Formula	Symmetry	System	Functional	Theoretical energy of the lowest unoccupied state relative to the highest occupied state [eV]
Al4CN2O	I-42m	neutral N-on-C antisite, 40-atom cell	DD-RSH-CAM	0.000